| compound | space group | system | theory | remark | EA (semi-local DFT) [eV] | semilocal ionization energy [eV] |
|---|---|---|---|---|---|---|
| Al₃CsSb₂Te₂ | P4₂/mmc | (001) facet | r²SCAN+rVV10 | - | 0.30 | 1.69 |
| AlGa₃O₁₆Sm₄Sr₄ | Cm | (110) facet | r²SCAN+rVV10 | about 0.8 eV less on a face of like energy; 4f levels left out | 1.97 | 6.43 |
| Bi₂C₂KNa₂O₁₃RbSi₂ | P1̄ | (001) facet | r²SCAN+rVV10 | - | -0.24 | 3.61 |
| Ba₄Na₂O₅ | P3̄m1 | (0001) facet | r²SCAN+rVV10 | about 0.7 eV more on a face of like energy | 0.01 | 2.65 |
| rhodium(III) sulfate (Rh₂(SO₄)₃) | R3̄ | (011̄2) facet | r²SCAN+rVV10 | - | 5.97 | 7.99 |
| Ho₂O₉Se₃ | P6₃/m | (101̄1) facet | r²SCAN+rVV10 | 4f levels left out | 2.00 | 7.20 |
| LiUO₂(AsO₄)·4H₂O | P4/n | (001) facet | r²SCAN+rVV10 | - | 4.90 | 7.86 |
| B₃Ga₂O₉Tl | P6̄2c | (101̄4) facet | r²SCAN+rVV10 | - | 5.39 | 7.95 |
| Zn2SnGeN4 | Pmn21 | (010) surface | r²SCAN+rVV10 | - | 4.58 | 5.61 |
| nickel niobate (NiNb₂O₆) | P4₂/mnm | (110) facet | r²SCAN+U+rVV10 | about 0.8 eV less on a face of like energy; the crystal distorts in a learned potential | 5.06 | 7.72 |
| B₄Ga₃InO₁₂ | P2₁/c | (122̄) facet | r²SCAN+rVV10 | - | 3.62 | 8.25 |
| gallium antimonate (GaSbO₄) | P4̄2₁m | (110) facet | r²SCAN+rVV10 | - | 6.30 | 8.25 |
| AsGeInO₆ | P4₂nm | (100) facet | r²SCAN+rVV10 | a learned potential puts a cut that couldn't be used 0.10 J/m² lower | 6.77 | 7.99 |
| LiSrAl2N3 | C2/m | (131) surface | DFT-r2SCAN | about 0.5 eV less on a face of like energy | 0.16 | 3.73 |
| Ca₃MoO₆ | R3̄ | (112̄0) facet | r²SCAN+rVV10 | from the mean of two faces 0.7 eV apart; about 0.6 eV less on a face of like energy | 2.50 | 5.48 |
| Sr3Hf2O7 | Ccce | (010) surface | r²SCAN+rVV10 | the crystal distorts in a learned potential | -0.42 | 4.38 |